DFT results

PbCd₃SnTe₅ [Cm] / PBEsol / V/N 29.0 Å3/atom
Ti5W3C4 [R3m], V substituting for W (site 3 of 3), 1 in 12 / SOGGA / near-Fermi-level density of states (DOS, window half-width ≈ 0.4 eV) 0.693 states/eV per atom
Co4InO8 [F-43m], (001) surface, 12.2 Å film / HSE06 (remark: doubtful: differences from other cells or methods may come from unequal k-meshes, smearings or other settings) / EA 5.27 eV
Rh₆Al₂B [Fm3̄m] / PBEsol (remark: without LO-TO splitting) / highest phonon wavenumber at q = 0 (without LO–TO splitting) 697 cm^-1
HfNiAl5 [P4/mmm], Zr substituting for Hf, 1 in 4 / r²SCAN / near-Fermi-level density of states (DOS, window half-width ≈ 0.4 eV) 0.348 states/eV per atom
VPd₇ [I4/mmm], (1 0 0) slab, d_slab = 3.9 Å / HSEsol / theoretical E_gap 0.00 eV
MgCoGa₂ [P2₁/c], (0 1 0) slab, d_slab = 3.6 Å / r²SCAN (remark: doubtful: the average over energy may be far from the value at the Fermi level itself, and can even change the other way) / near-Fermi-level density of states (DOS, window half-width ≈ 0.2 eV) 0.487 states/eV per atom
MgVO₃ [Cmcm], tantalum at the vanadium position (Ta_V), sublattice concentration 1/6 / LDA (remark: doubtful: it includes the strain energy of another functional's geometry) / substitutional energy -0.21 eV
Mg₅Pt₂ [P1̄], neutral magnesium vacancy (V_Mg) (next to 8 Mg and 4 Pt), 28-atom simulation cell / r²SCAN / average outward movement of the atoms coordinating the defect site -0.065 angstrom / largest host-atom relaxation distance 0.209 angstrom
chalcopyrite CdSnAs₂, lead at the tin position (Pb_Sn), sublattice concentration 1/8 / r²SCAN / substitutional energy 0.55 eV
V₅S₄ [I4/m], iodine at the sulfur position (I_S), sublattice concentration 1/12 / HSE06 / near-Fermi-level density of states (DOS, window half-width ≈ 0.4 eV) 0.410 states/eV per atom
LaIrO₄ [P2₁/c], (0 0 1) slab, d_slab = 3.7 Å / PBEsol / surface energy per unit area 0.94 J m-2
corundum-type In₂S₃, (112̄0) slab, d_slab = 13.1 Å / PBEsol+D3(BJ) / surface energy per unit area 0.87 J m-2
BaTiO₃ [Amm2], cesium at the barium position (Cs_Ba), sublattice concentration 1/8 / PBEsol (remark: doubtful) / total spin moment m_s of the cell 0.307 μB / largest on-site spin moment 0.021 μB
Ta₃WN₄ [C2] / PBEsol / V/N 10.5 Å3/atom
NaSr2Ta3O9 [P-3m1], neutral O vacancy (5-fold site), 30-atom cell / r²SCAN / average outward movement of the atoms coordinating the defect site -0.067 angstrom / largest host-atom relaxation distance 0.164 angstrom